First-principles data

Q: What does PBEsol ΔSCF on r2SCAN+rVV10 geometries give for a Si atom (bonded to 3 H, and to Ir of the surface) of intact adsorbed SiH3 on clean (111) surface of iridium (θ = 0.98 nm⁻²) (remark: not checked against measurements; at best metastable, as a reacted form is lower)?
A: The XPS chemical shift of Si 2p3/2 vs. Si bonded to 4 H in SiH₄(g) (adsorbate-free surface work function added) is -2.60 eV.

Task: estimate the DD-RSH-CAM result for Rh on Ga's site in Ga3AlP4 (space group P-43m) (an ordered alloy) (remark: less sure for a partly filled d or f shell; a lower state may be missing).
Answer: (0/+1) charge transition level above the VBM 0.60 eV, (0/+1) charge transition level below the CBM 1.77 eV, (-1/0) charge transition level above the VBM 1.08 eV and (-1/0) charge transition level below the CBM 1.30 eV

Q: What does HSE06 on r2SCAN geometries give for a Zn atom (bonded to 4 O; 3.62 Å from the defect) at an O vacancy (charge 0; the missing O was bonded to 1 In and 2 Zn; nearest metals Zn at 1.7 Å, In at 1.8 Å, Zn at 2.3 Å, Zn at 3.4 Å and Zn at 3.5 Å) in a-InZnO (In:Zn = 1:1) (remark: such values missed their lab check; a learned potential made the glass; the structure isn't a minimum in HSE06)?
A: The QCC C_Q for Zn-67 is -28.4 MHz.

Task: estimate the r2SCAN+rVV10 result for polar orthorhombic (Pca21) Hf₀.₇₅Zr₀.₂₅O₂ with Ca on 6.25% of the cation sites and compensating vacancies on 3.12% of the O sites (zero stress, one Hf₂₃Zr₇Ca₂O₆₂ special quasirandom structure (SQS)).
Answer: density ρ 8.973 g cm⁻³ and effective frequency of the polar phonons 304 cm-1

Task: estimate the HSE06 ΔSCF on r2SCAN geometries result for an O atom (neighbours Ga at 1.82 Å (which has 4 O), Ga at 1.94 Å (5 O), In at 2.16 Å (6 O)) in a-InGaO (In:Ga = 2:1) (quenched structure 5, no defects) (remark: not checked against measurements; a learned potential made the glass).
Answer: O 1s core-level shift (CLS) from the mean O binding energy in the pristine film -0.31 eV

Task: estimate the B2GP-PLYP-D3(BJ)//ωB97X-D3(BJ) result for gaseous V(NtBu)F3 (name: (tert-butylimido)trifluorovanadium) (remark: not checked against measurements).
Answer: VEA 0.42 eV, adiabatic electron affinity 1.26 eV and negative-ion vertical detachment energy 1.88 eV

Q: What does PBEsol ΔSCF on r2SCAN+rVV10 geometries give for a surface O atom (bonded to H and 2 Al, and to Ti of the adsorbate; donating an H bond to O; 0.2 Å above the adsorbate-free surface's top heavy atom) beside intact adsorbed Ti(OEt)4 on surface-hydroxylated (0001) α-Al₂O₃ (areal density of bridging OH = 15.3 nm⁻²) (θ = 0.73 nm⁻²) (remark: its lab check passed, but had no case like this)?
A: The O 1s core ionization energy (relative to the vacuum level of the surface with no adsorbate, calibrated using one experimental peak) is 535.82 eV and the XPS chemical shift of O 1s from the substrate component is 1.48 eV.

Task: estimate the r²SCAN result for a vacancy of Cd next to a vacancy of Te in zinc-blende CdTe (space group F-43m) (in its lowest form at each charge) (remark: one charge would lose its carrier to a band; not checked against measurements).
Answer: (0/+2) charge transition level above the VBM -0.20 eV, pressure coefficient of ε(+2/0) − E_V -91 meV/GPa and d[E_C − ε(+2/0)]/dP 170 meV/GPa